DFT results

r2SCAN+U predicts that monoclinic Rb5LiNiSi2O8 (C2/c, no. 15) has a mean Bader basin volume (Rb) of 26.2 Å³, a mean Bader basin volume (Li) of 3.0 Å³, a mean Bader basin volume (Ni) of 15.3 Å³, a mean Bader basin volume (Si) of 2.9 Å³ and a mean Bader basin volume (O) of 17.9 Å³.
DFT-r2SCAN predicts that tetragonal Ba2Au5Ga (I4mm, no. 107) has a mean Bader basin volume (Ba) of 27.1 Å³, a mean Bader basin volume (Au) of 29.3 Å³ and a mean Bader basin volume (Ga) of 15.9 Å³.
DFT-r2SCAN gives trigonal Mg2Pd3Cu (P-3m1, no. 164) a mean Bader basin volume (Mg) of 5.3 Å³, a mean Bader basin volume (Pd) of 21.5 Å³ and a mean Bader basin volume (Cu) of 12.8 Å³.
r2SCAN+rVV10 gives C12H13O9Rb (P-1) a mean Bader basin volume (Rb) of 27.3 Å³, a mean Bader basin volume (H) of 4.3 Å³, a mean Bader basin volume (C) of 6.7 Å³ and a mean Bader basin volume (O) of 16.7 Å³.
DFT-r2SCAN gives orthorhombic K2ZnH4 (Pnma, no. 62) a mean Bader basin volume (K) of 21.8 Å³, a mean Bader basin volume (Zn) of 16.8 Å³ and a mean Bader basin volume (H) of 13.3 Å³.
DFT-r2SCAN gives orthorhombic Na3MoO4F (Pnma, no. 62) a mean Bader basin volume (Na) of 8.5 Å³, a mean Bader basin volume (Mo) of 11.6 Å³, a mean Bader basin volume (O) of 20.2 Å³ and a mean Bader basin volume (F) of 14.9 Å³.
r2SCAN+rVV10 predicts that monoclinic KGeICl2 (P2_1/m, no. 11) has a mean Bader basin volume (K) of 21.9 Å³, a mean Bader basin volume (Ge) of 22.1 Å³, a mean Bader basin volume (I) of 46.9 Å³ and a mean Bader basin volume (Cl) of 32.6 Å³.
DFT-r2SCAN predicts that TiNi5Ge (P4/mmm) has a mean Bader basin volume (Ti) of 8.9 Å³, a mean Bader basin volume (Ni) of 12.4 Å³ and a mean Bader basin volume (Ge) of 13.9 Å³.